Simulation summary

## AsSe₂ (space group No. 166)
DFT (LDA) results
DOS near EF (about ±0.2 eV): 0.543 states/eV per atom

## C6H16Cu2N2O12 (space group P-1)
r2SCAN+D3(BJ) results
lattice parameter b: 7.222 angstrom
theoretical density: 2.135 g cm⁻³
average nearest-neighbour interatomic distance: 1.137 angstrom
minimum distance from O to its nearest neighbors: 0.974 angstrom
distance from O to its farthest first-shell neighbor: 1.283 angstrom

## C₅H₄I₂OS₂ (space group No. 15)
r2SCAN+D3(BJ) results
mean distance between the I site and its first-shell neighbors: 2.199 angstrom

## MnFeGe₂ (space group No. 123)
DFT-PBEsol results
DOS near EF (about ±0.2 eV): 0.776 states/eV per atom
mean Fermi velocity ⟨vF⟩: 2.960 10⁵ m/s
spin polarisation of the electronic states near the Fermi level: -47.40 %
G_VRH: 51.44 GPa
Hill Young's modulus EH: 141.5 GPa
C11: 243.0 GPa

## Hf3ZrS5Te3 (space group P3m1)
r2SCAN+D3(BJ) results
lattice parameter along the a axis: 3.743 angstrom
lattice parameter c: 25.02 angstrom
theoretical density: 6.398 g cm⁻³
average nearest-neighbour interatomic distance: 2.627 angstrom
minimum distance from S to its nearest neighbors: 2.523 angstrom
distance from S to its farthest first-shell neighbor: 2.565 angstrom

## WCo₆Al₅ (space group No. 65), spins ferromagnetic
v2-sregTM results
DOS near EF (about ±0.4 eV): 0.403 states/eV per atom
spin polarisation of the electronic states near the Fermi level: 58.61 %
max. atomic spin moment ms: 0.683 μB

## WGe (space group No. 129)
DFT (r2SCAN) results
atomic volume: 15 A^3/atom

## SrRh₂SiGe (space group No. 107)
WC results
DOS near EF (about ±0.2 eV): 0.311 states/eV per atom

## SrCa₂PbTe₄ (space group No. 10)
SevenNet-l3i5 (machine-learned potential) results
G_VRH: 17.52 GPa
Hill Young's modulus EH: 44.63 GPa
VRH Poisson's ratio: 0.274
longitudinal sound velocity vl (polycrystalline): 3.280 km s⁻¹
polycrystalline transverse sound velocity: 1.831 km s⁻¹
elastic Debye temperature θD: 185.2 K

## LiNbIrTl (space group No. 216)
HSE12 results
atomic volume: 16 A^3/atom

## NbWS₃Se (space group No. 160)
GFN1-xTB (tight binding) results
atomic volume: 17 A^3/atom

## CaNiGe2 (space group Cmcm)
MACE-MPA-0 (machine-learned potential) results
formation energy per atom: -0.5 eV atom⁻¹